Formula & Symmetry & System & Functional & Remark & Formation energy [eV per atom] \\
\hline
hafnium thallium gallium nitride (Hf6TlGaN) & F-43m & - & PET-OMat-S (machine-learned potential) & - & -0.46 \\
rubidium potassium zinc telluride (RbKZnTe) & F-43m & - & HSE & - & -0.59 \\
Mg-La-Mn compound MgLa3Mn & Pm-3m & - & rSCAN & - & 0.17 \\
CaLaPt2Ni6B2 & P6/mmm & - & WC & - & -0.54 \\
RaAs2O6 & P-31m & - & SOGGA & - & -1.82 \\
Ca8BiSbTe4Br2 & C222 & - & HSE & - & -1.65 \\
In4N3P & Cm & - & MACE-MPA-0 (machine-learned potential) & - & 0.06 \\
Ni7CuIn4 & P-6m2 & - & GGA-PBEsol & - & -0.04 \\
scandium cobalt aluminum oxide (Sc2CoAlO6) & R3 & - & GGA-PBEsol & - & -2.82 \\
V4ZnSnC2 & P-6m2 & - & BEEF-vdW & doubtful: it includes the strain energy of another functional's geometry & -0.33 \\
In5NAs2Sb2 & R3m & - & MACE-MPA-0 (machine-learned potential) & - & 0.05 \\
molybdenum vanadium silicide (MoVSi) & Pnma & - & mBEEF & doubtful: it includes the strain energy of another functional's geometry & -0.39 \\
W-Ir-Cu-Ni compound W2Ir4CuNi & P4/nmm & - & MACE-MPA-0 (machine-learned potential) & - & -0.20 \\
magnesium cadmium zinc sulfide (Mg3CdZn2S6) & Cm & - & GGA-PBEsol & - & -1.07 \\
V4Nb5 & I4/mmm & - & PET-OMat-S (machine-learned potential) & - & 0.06 \\
lithium silver chromium oxide (LiAgCrO4) & I-4 & - & RPA@r²SCAN & - & -1.51 \\
Mg-Sr compound MgSr & Pm-3m & - & RPA@r²SCAN & - & -0.06 \\
yttrium germanide (YGe3) & I4/mmm & - & r²SCAN & - & -0.37 \\
cesium magnesium iridium chloride (CsMgIrCl6) & P312 & - & DFT-LDA & doubtful: it includes the strain energy of another functional's geometry & -1.52 \\
hafnium iridium germanide (HfIr6Ge6) & P6/mmm & - & DFT-LDA & doubtful: it includes the strain energy of another functional's geometry & -0.25 \\
yttrium gallium indium nitride (Y3Ga3In2N8) & P2/m & - & DFT-LDA & doubtful: it includes the strain energy of another functional's geometry & -1.05 \\
Sr-In compound SrIn & R-3m & started as R-3m & PET-OMAD-S (machine-learned potential) & - & -0.35 \\
cesium gadolinium sulfide (CsGdS2) & P6_3/mmc & - & SOGGA & - & -1.85 \\
La2YScO6 & P-6m2 & - & HSE & - & -3.40 \\